First-principles data

Calculations on Re on Ta's site in amorphous Ta50N32O18 (mean over sites) with PBEsol on r2SCAN geometries (remark: not checked against measurements; a learned potential made the glass; sites were chosen for an easy hop of the host's atom) yield a barrier to hop into a neighbouring Ta vacancy of 1.88 eV.
With RPBE on r2SCAN geometries, we obtain for Pt_Ta in a-TaB$_{2}$ (site-averaged) (remark: not checked against measurements; a learned potential made the glass; sites were chosen for an easy hop of the host's atom) a barrier to hop into a neighbouring Ta vacancy of 0.56 eV.